[HSEsol] Ag2BeSiTe4 in I-4, #82: volume = 27.1 Å³ per atom
[r2SCANh, of the electrons alone, at long wavelengths] Zr5Ti7O24 in Pc, #7: optical birefringence = 0.175, optical refractive index = 2.325